HfNiSi2 in Pmn21, No. 31 | PET-OMat-S (machine-learned potential) | Voigt–Reuss–Hill shear modulus: 55.03 GPa | VRH Young's modulus: 146.6 GPa
TiTaSi2(11-20) in P-6m2, No. 187, 4.4 Å film | MS2 | DOS within ~0.2 eV of EF: 0.812 states/eV per atom
SiGe3N4O2 in P1, neutral Ge vacancy (site 3 of 3), 30-atom cell | DFT-PBEsol | mean outward displacement of first-shell atoms from the defect site: -0.014 Å | largest displacement magnitude among host-lattice atoms: 0.346 Å
monoclinic HfO2(0 1 0) in P21/c, No. 14, 10.3 Å film | HSE06@PBE | calculated band gap Eg: 3.30 eV [lab value: bulk HfO2 (monoclinic, P21/c): band gap 5.7 eV]